Calculated properties

* K3AuSeS in R3c: WC (remark: doubtful: it includes the strain energy of another functional's geometry) enthalpy of mixing ΔH_mix from the R-3c end members K3AuSe2 and K3AuS2 1.875 meV atom⁻¹
* rhombohedral Au2K6S3Se in R3: r²SCAN+D3(BJ)-ATM (remark: doubtful: it includes the strain energy of another functional's geometry) enthalpy of mixing ΔH_mix from the R-3c end members K3AuSe2 and K3AuS2 1.356 meV atom⁻¹